Computed values

Task: estimate the rVV10 result for TiP$_2$O$_6$F$_2$ (space group P-3m1) (biaxially strained by -1.5% in the (0001) plane).
Answer: E(ε) − E(0) 4.428 meV/atom and average in-plane normal stress (+ tensile, − compressive) -3.664 GPa

Task: estimate the MS-B86bl result for diniobium carbide (space group P-3m1) (biaxially strained by +1.6% in the (10-10) plane).
Answer: density of electronic states g(E) within roughly 0.2 eV on either side of the Fermi level 0.382 states/eV per atom, ⟨v$_F$⟩ 3.609 10⁵ m/s, E(ε) − E(0) 7.506 meV/atom and average in-plane normal stress (+ tensile, − compressive) 5.611 GPa

Q: What does MACE-MPA-0 (machine-learned potential) give for Nb$_4$CN$_3$ (space group Fmm2)?
A: The arithmetic mean of the Voigt and Reuss shear moduli is 138.9 GPa, the Young's modulus E in the Hill approximation is 369.1 GPa, the highest phonon frequency at q = 0 for the cell used in the calculation is 575.4 1/cm, the energy of mixing ΔE$_{mix}$ (reference states: NbN and NbC, both in space group P-6m2) is 39.44 meV/atom, the isotropic Poisson ratio (VRH) is 0.329 and the polycrystalline longitudinal sound velocity is 8.266 km s⁻¹.

Task: estimate the MACE-MPA-0 (machine-learned potential) result for intermetallic VCo (space group Cmmm).
Answer: cell volume per atom 11.7 Å3/atom

Q: What does PET-MAD-S 1.6 (machine-learned potential) give for W2MoSi (space group Ama2)?
A: The lowest optical phonon frequency at Γ (imaginary shown as negative) is 115.6 1/cm.

Task: estimate the r2SCAN+D3(BJ) result for AcHgO$_6$I (space group P312).
Answer: lowest optical phonon frequency at Γ (imaginary shown as negative) -38.96 1/cm, average high-frequency dielectric constant 3.835, n$_∞$ (orientational average) 1.958 and optical anisotropy Δn (n$_e$ − n$_o$) -0.145

Task: estimate the r2SCAN result for Mg2Zn2SSe3 (space group P3m1) (+1% uniaxial strain along [11-20]) (remark: without LO-TO splitting).
Answer: ω$_{max}$(Γ) 371 1/cm

Task: estimate the r2SCAN result for the zirconium hafnium titanium oxide Zr$_2$Hf$_3$TiO$_2$ (space group Imm2).
Answer: calculated band gap 0.00 eV